Calculated properties

Task: estimate the PBE0-D3(BJ)/SMD//B3LYP-D4 result for H₃O⁺-assisted Si–O bond cleavage by H₃PO₄ in the low-k organosilicate cluster model Si(CH₃)(OH)₂-OSi(OH)₃ in aqueous solution (with 3 extra water molecules treated explicitly, 1 mol L⁻¹ preassembled etchant, via an associative pathway) (remark: this method missed its lab check).
Answer: Gibbs free energy of the product complex relative to the separated reactants at 25 °C 21.2 kJ mol⁻¹

Task: estimate the r2SCAN+rVV10 result for the etch step CHF3(g) → CF2 (on 2 Si) + F (on 1 Si) + H (on 1 Si), with the surface's Si-Si parted (CHF3 breaking its C-F bond) on bare Si(111), with adatoms and rest atoms (2×2) (1.54 nm² cell).
Answer: zero-point correction to the activation barrier from the adsorbed state -0.06 eV, change in zero-point energy from the separated reactants to the transition state -0.05 eV, zero-point correction to the adsorption energy before reaction 0.01 eV and zero-point vibrational energy correction to the reaction energy, separated reactants to product -0.12 eV

Task: estimate the HSE06 on r2SCAN geometries result for a Zn atom (bonded to 4 O at 1.94 to 2.08 Å) in amorphous 2:1:3 indium-gallium-zinc oxide (defect-free quenched configuration #3) (remark: such values missed their lab check; a learned potential made the glass).
Answer: ⁶⁷Zn quadrupolar coupling constant C_Q 19.5 MHz

Task: estimate the ωB97M-V//PBE0-D3(BJ) result for the gas-phase reaction InMe2(NiPr2) → InHMe2 + iPrN=CMe2 (remark: not checked against measurements).
Answer: reaction Gibbs free energy at 500 K and 1 bar -16 kJ mol⁻¹

Task: estimate the PBEsol on HSE06 geometries result for an O vacancy with added 2 F (charge 0; 1.4 Å into the amorphous InGa3Zn2O8 from the interface; nearest its centre are F at 1.1 Å, F at 1.5 Å and Ga at 2.0 Å) in a stack of amorphous HfO₂/amorphous InGa₃Zn₂O₈ heterostructure (remark: atoms' shifts narrowly missed their lab check; one small model of the interface; includes a wider rearrangement of the stack).
Answer: defect-induced initial-state Ga 2p core-level shift for one atom 2.0 Å from the defect center 0.22 eV, defect-induced initial-state Hf 4f core-level shift for one atom 2.2 Å from the defect center -0.50 eV, defect-induced initial-state O 1s core-level shift for one atom 2.4 Å from the defect center 0.20 eV, defect-induced initial-state Ga 2p core-level shift for one atom 2.7 Å from the defect center 0.14 eV, defect-induced initial-state O 1s core-level shift for one atom 2.8 Å from the defect center -0.48 eV and initial-state contribution to the defect-induced O 1s binding-energy shift ΔE_B, averaged over 2 atoms at a distance of 2.9 Å from the defect center 0.16 eV

Q: What does LDA give for ZrO₂ + 6.25 at.% Sn (cation basis), orthorhombic Pbca, antipolar (-2% biaxial strain relative to the polar phase's (001) plane, lowest-energy orientation for this phase, one Zr₃₀Sn₂O₆₄ SQS cell) (remark: not checked against measurements)?
A: The smallest of the three pseudocubic lattice parameters is 4.914 Å, the intermediate pseudocubic lattice constant is 5.112 Å and the longest pseudocubic lattice parameter is 5.212 Å.

Q: What does r2SCAN+rVV10 give for a shorted capacitor of wurtzite Ga0.67Sc0.33N (0001) between Ti-ended TiC(111) electrodes (8 cation planes thick, ordered alloy with zigzag chains of the rarer cation, rock-salt TiC strained to fit the film, single domain) (remark: not checked against measurements)?
A: The average out-of-plane polar cation–anion displacement in the bulk is 0.58 Å.

Task: estimate the RPBE ΔSCF on r2SCAN+rVV10 geometries result for a Si atom (in C4H10NSi; bonded to N, and to 3 Rh of the surface) of reacted SiH3(NEt2) (split into C4H10NSi (on Rh) and 3 × H (on Rh)) on clean Rh(111) surface (adsorbate coverage of 1.01 per nm²) (remark: its lab check passed, but had no case like this; other products may be lower).
Answer: Si 2p3/2 core-level binding energy relative to E_F (calibrated against one experimental peak) 99.40 eV

Task: estimate the ωB97M-V/SMD//B3LYP-D4 with no outer waters result for [VF₂(OH)(H₂O)₃](aq) (octahedral, spin multiplicity 3).
Answer: V IAO atomic charge 1.48 e, mean IAO partial charge on the F ligands -0.68 e, mean IAO fragment charge per aquo ligand 0.14 e, hydroxide ligand IAO charge -0.53 e, most positive H atomic charge (IAO) 0.435 e and N_α − N_β on V 1.96

Q: What does optB88-vdW//rev-vdW-DF2 give for the reaction Ru(CH2CHCHCH2)(PhEt)* + O* → Ru(PhEt)* + CH2CHCHCH2O* on Ru(0001) precovered with 5.0 O per nm² (1.59 nm² cell, PhEt: ethylbenzene) (remark: the same calculation in rev-vdW-DF2 missed its lab check on clean surfaces' barriers; a pose with a barely broken bond is lower; an adsorbed state may be short-lived; the barrier may be far too high, as the path may not begin at the reactant's lowest pose; only an estimate, as no saddle converged)?
A: The E_TS − E_IS, with the reactants adsorbed separately as the initial state is 1.86 eV.

Task: estimate the r2SCAN result for a Zn atom (bonded to 4 O at 1.90 to 2.07 Å) in amorphous Ga-Zn oxide (Ga:Zn = 1:5) (defect-free, quenched sample 7) (remark: such values missed their lab check; a learned potential made the glass).
Answer: ⁶⁷Zn quadrupolar coupling constant C_Q 23.4 MHz and EFG asymmetry parameter η 0.89

Q: What does r2SCAN give for a Zn atom (with a share of the trapped electrons; neighbours O at 1.94, 1.98 and 1.99 Å; nearest metal In at 2.72 Å; 2.77 Å from the defect) at interstitial H (charge -1; as a hydroxyl; nearest metals Zn at 2.4 Å, Zn at 2.4 Å, Zn at 2.6 Å, Zn at 2.8 Å and In at 2.9 Å) in amorphous In-Zn oxide (In:Zn = 1:5) (remark: such values missed their lab check; a learned potential made the glass; it may ionize in a larger cell; metals trap two of the electrons, and in HSE06 such forms are almost never as stable as charge +1)?
A: The ⁶⁷Zn quadrupolar coupling constant C_Q is -12.6 MHz and the EFG asymmetry parameter η is 0.86.

Q: What does r2SCAN+rVV10 give for hydroxyl-terminated monoclinic-phase ZrO₂(001) carrying 7.5 bridging OH groups per nm², after 7.5 OH groups per nm² were each replaced by one F (periodic surface cell, 1.07 nm² in area)?
A: The n_bb,broken per simulation cell is 0.

Q: What does PBE0-D3(BJ)//ωB97X-D3(BJ) give for gaseous BMe3(PMe3) (name: trimethyl(trimethylphosphine)boron) (remark: not checked against measurements)?
A: The vertical IP is 8.75 eV and the ionization energy (adiabatic) is 7.98 eV.

Task: estimate the HISS result for the tin–tantalum complex (Sn_Hf–Ta_Hf) in m-hafnium dioxide (overall spin moment 0 μB when the defect charge is +1, 1 μB when it is 0, metastable arrangement when it is 0) (remark: one charge is never the lowest (negative U); such barriers missed their lab check, and real ones can be far lower).
Answer: Marcus-theory energy barrier to electron capture, initial charge +1 0.05 eV

Q: What does PBEsol ΔSCF on r2SCAN+rVV10 geometries give for an N atom (in C8H17FeN2; bonded to 2 C and Fe; accepting an H bond from O; one of 2 alike) of the adsorbed product of the step O-H* + Fe(iPr-amd)2 → O-Fe(iPr-amd)* + HiPr-amd (iPr-amd = N,N'-diisopropylacetamidinato) on OH-terminated α-cristobalite SiO₂(101) bearing 4.9 single Si–OH groups per square nanometer (adsorbate coverage of 0.61 per nm²) (remark: not checked against measurements; the product may have lower forms; less sure, as electrons probably drifted into a level that the hole pulls down)?
A: The ΔBE(N 1s) vs. gas-phase NH₃ (reference N bonded to 3 H) is -2.16 eV.

Task: estimate the TASK on r2SCAN+rVV10 geometries result for 2H-WSe₂ (space group P63/mmc) with Os replacing 4.17% of the W atoms (6.7×10²⁰ cm⁻³) (bulk, supercell with neutral dopants, fixed undoped r2SCAN+rVV10 lattice, Wyckoff site symmetry mm2, spin-orbit coupling omitted) (remark: not checked against measurements).
Answer: doped-to-undoped conduction band velocity ratio at the filling level for one electron per dopant, corrected for supercell band folding 1.02, spectral weight of the unfolded conduction band at the level corresponding to one electron per dopant 64 %, relative Os weight in conduction-band states at the one-electron-per-dopant filling level 4.4 % and fraction of the conduction band on the replaced host atom prior to doping, at the filling level for one electron per dopant 3.2 %

Task: estimate the r2SCAN with half a core hole result for an O atom (neighbours Zn at 1.94 Å (which has 4 O), Zn at 1.99 Å (4 O), Zn at 2.06 Å (4 O), Zn at 2.07 Å (4 O); 3.94 Å from the defect) at an O vacancy (charge 0; the missing O was bonded to 4 Zn; nearest metals Zn at 1.2 Å, Zn at 1.5 Å, Zn at 2.6 Å, Zn at 3.0 Å and Zn at 3.0 Å) in amorphous oxide of In and Zn in the atomic ratio 1:3 (remark: such values missed their lab check; a learned potential made the glass; it may ionize in a larger cell; includes a lasting rearrangement of the glass).
Answer: O K-edge NEXAFS onset shift referenced to the same atom without the defect -0.18 eV and shift in the center of gravity of the O K-edge absorption relative to the same atom without the defect -0.25 eV

Task: estimate the HSE06 on r2SCAN geometries result for an O atom (bonded to 1 In, 1 Ga and 2 Zn; 3.94 Å from the defect) at interstitial H (charge -1; as H on metal; nearest metals Ga at 1.7 Å, In at 1.9 Å, In at 2.3 Å, Zn at 3.2 Å and Ga at 3.5 Å) in amorphous 3:1:2 indium-gallium-zinc oxide (remark: such values missed their lab check; a learned potential made the glass; usually not the lowest form at this charge).
Answer: ¹⁷O quadrupolar coupling constant C_Q -2.62 MHz

Q: What does rev-vdW-DF2//r2SCAN+rVV10 give for the reaction AsH2C(CH3)3(g) + Cl* → AsHC(CH3)3* + HCl(g) (exchange with a surface group; the molecule's H atom bonds to the surface group's Cl atom, and the rest of the molecule stays on the surface) at a surface Al atom on otherwise clean AlAs(110) surface (As-H at a neighbouring site, 1.36 nm² periodic surface cell) (remark: not checked against measurements)?
A: The pre-reaction adsorption energy, negative when bound is -1.04 eV and the reaction energy from separated reactants to separated products is 1.20 eV.

Q: What does PBE0-D3(BJ) on r2SCAN+rVV10 geometries give for one Kr atom in amorphous InGaZnO₄ network (most favorable site in one cell, center to nearest glass atom 2.09 Å before insertion, shortest contact after insertion 2.74 Å for Kr–O) (remark: not checked against measurements; a learned potential made the glass; bonds of the glass change)?
A: The E(host + dissolved gas) − E(host) − E(free gas) is 2.18 eV.

Task: estimate the LAK on r2SCAN geometries result for InAlP₂ (P-4m2) containing 1.4×10²¹ Si atoms/cm³ in place of 12.5% of the Al atoms (non-SOC calculation, ordered alloy host at its undoped r2SCAN lattice constants, periodic neutral impurity array) (remark: not checked against measurements).
Answer: energy of the conduction valley at 0.21 along Γ→Z above the CBM, undoped host 0.137 eV, doped-minus-undoped energy of the conduction valley at 0.21 of the way from Γ to Z relative to the conduction band edge -0.066 eV, E_c(R) − E_CBM in the undoped host 0.324 eV and doping-induced change in the separation of the R conduction valley from the CB minimum -0.034 eV

Q: What does r2SCAN give for interstitial hydrogen near the interfaces of SiO₂ with the two polar faces of 4H-SiC (model 3) (1.2 Å into the amorphous SiO₂ from interface 1, the Si face, (0001), of 4H-SiC against SiO₂, bonded to 1 C at charge +1, bonded to 1 Si at charge -1) (remark: one site in one model; shallow levels aren't counted)?
A: The trap charge state in equilibrium with E_F at E_v of 4H-SiC is 1 e and the equilibrium charge state at E_F = E_C in 4H-SiC is -1 e.

Task: estimate the r2SCAN result for an O vacancy holding one H in amorphous In-Ti oxide (In:Ti = 5:1) (avg. over sites) (remark: a learned potential made the glass; not checked against measurements).
Answer: vacancy-filling energy per H relative to H₂ gas, with charge 0 empty and +1 filled and the Fermi energy at the conduction-band minimum (negative if favorable) -0.60 eV and vacancy-filling energy per H relative to H₂ gas, with charge +2 empty and +1 filled and the Fermi energy at the conduction-band minimum (negative if favorable) -0.21 eV